Simulation summary

With hybrid DFT (HSE06), we obtain for sodium bismuth tungstate (NaBiW2O8) (space group C2/m) a V/N of 14 A^3/atom.